Compound; Space group; Functional; Incompressibility [GPa]
RbBiO3; R-3, rhombohedral; r²SCAN; 59
Ta2MnCo5B2; P4/mbm, tetragonal; r²SCAN; 252
Co9Ga8Sb2; P-1, triclinic; r²SCAN; 158
Lu3ZnPO3F2; R-3m, rhombohedral; r²SCAN; 137